First-principles data

Ta4Nb3Au [Pmmm, no. 47] by DFT-r2SCAN → density of electronic states at εF 0.85 per eV per atom
MoN2F5 [Immm, no. 71] by r2SCAN+U+rVV10 → energy separation to the next valence band of the same spin 2.41 eV